First-principles data

Calculations on Sc5Bi2As (Pnma) with r²SCAN yield a net spin moment of 0.11 μ_B/atom.

Calculations on Ir2FeAl (P4/mmm) with r²SCAN yield a net spin moment of 0.00 μ_B/atom.